Q: What does HISS give for Bi1 Gd4 N4 Sb1 (space group P4/mmm) (cell parameters taken from Gd4BiSbO4)?
A: The calculated VBM–CBM gap is 0.00 eV.